Computed values

According to r²SCAN, Hf₂TiIn (space group No. 139) has a mean Bader charge (Hf) of 0.33 e, a mean Bader charge (Ti) of 0.66 e and a mean Bader charge (In) of -1.31 e.
At the r²SCAN shifted to the HSE06 gap level, Tl₂Rh₂US₆ (space group No. 12) shows a calculated onset above band gap of 0.10 eV, an onset of direct absorption at 10 per μm of 1.51 eV, a direct absorption at 589 nm of 10 per μm and an efficiency of an ideal solar cell 0.5 μm thick by direct absorption of 30.5 %.
According to r²SCAN, GdCuS2 (space group P21/c) has a field gradient Vzz (Gd) of -10.1 ×10²¹ V/m², a field gradient's asymmetry (Gd) of 0.36, a quadrupole coupling size (Gd) of 310 MHz, a highest NQR line (Gd) of 158 MHz, a field gradient Vzz (Cu) of 1.43 ×10²¹ V/m² and a field gradient's asymmetry (Cu) of 0.46.
At the r²SCAN level, the 119Sn Mössbauer spectrum of CaCdSn (space group No. 189) shows a mean isomer shift against CaSnO3 or SnO2 of 1.87 mm/s.
According to r²SCAN, Sc₃Nb (space group No. 139) has a unscreened plasma energy of free electrons of 2.45 eV, a least unscreened plasma energy over polarisations of 2.27 eV, a lowest plasmon of 6.71 eV, a plasmonic quality −ε1/ε2 at 633 nm of 0.33, a sunlight absorbed by an opaque piece of 39 % and a daylight through a 10 nm film of 27 %.
At the r²SCAN level, Ca₅Sn₃O (space group No. 140) shows a bulk modulus of 37 GPa.
At the r²SCAN level, ScZr₂Ru (space group No. 44) shows a mean Bader basin volume (Sc) of 12.5 Å³, a mean Bader basin volume (Zr) of 19.9 Å³ and a mean Bader basin volume (Ru) of 28.5 Å³.
At the HSE06 level, Rb₂SnI₂Cl₂ (space group No. 139) shows a calculated band gap of 1.90 eV.